Computed values

We ran r2SCAN+rVV10 on the (001) surface of Tl2PdAs4Se6S2 (P-1) and found that its surface formation energy is 0.20 J m⁻². We ran GGA-PBEsol on Ta₂Nb₄InSn (Pmmm, No. 47) and found that its volume per atom is 18.2 Å³/atom.